DFT results

DFT-r2SCAN gives the (0001) Pt3CuAg2 surface [#164] (Ag termination above Pt and Ag) a workfunction of 4.74 eV. DFT-r2SCAN gives the (101) surface of PuRh2Si2 [I4/mmm] (ending in Rh over Si) a workfunction of 4.82 eV. DFT-r2SCAN predicts that the (100) Yb2Cr2C3 surface [#12] (half a layer of C termination above Yb) has a workfunction of 3.67 eV. DFT-r2SCAN predicts that the (110) La3Si2 surface [#127] (half a layer of La termination above La) has a workfunction of 2.60 eV. DFT-r2SCAN gives the (001) SrCa19 surface [#123] (SrCa termination above 2 Ca) a workfunction of 2.65 eV. DFT-r2SCAN gives the (01-12) surface of InP3 [R-3m] (ending in 2 P over P) a workfunction of 5.17 eV. DFT-r2SCAN predicts that the (111) Co21Ge2B6 surface [#225] (3 Co termination above 3 Co and 3 B) has a workfunction of 4.40 eV. DFT-r2SCAN predicts that the (001) Ta5Ni4P4 surface [#87] (Ta5Ni4P4 termination above Ta5Ni4P4) has a workfunction of 4.38 eV. DFT-r2SCAN gives the (101) D022 TiAl3 surface [#139] (half a layer of Al termination above Al and Ti) a workfunction of 4.38 eV. DFT-r2SCAN gives the (001) V3Sn surface [#63] (V3Sn termination above V3Sn) a workfunction of 4.49 eV. DFT-r2SCAN gives the (21-34) Nb2O3 surface [#148] (Nb2O3 termination above Nb2O3) a workfunction of 3.32 eV. DFT-r2SCAN gives the (111) surface of Rh2MnAl [Fm-3m] (ending in half a plane of Rh over Mn) a workfunction of 4.22 eV. r²SCAN+rVV10 gives the (101) Ba2As surface [#139] (half a layer of Ba termination above As) a workfunction of 2.12 eV. DFT-r2SCAN gives the (0001) surface of Sc3NiAl3Ge2 [P-62m] (ending in Al3Ge2 over Sc3Ni) a workfunction of 4.87 eV. DFT-r2SCAN gives the (20-1) Sr2ScIrO6 surface [#12] (2 O termination above Sr) a workfunction of 4.49 eV. DFT-r2SCAN predicts that the (011) surface of MnFe2B4 [Immm] (ending in half a plane of Mn over B) has a workfunction of 4.40 eV.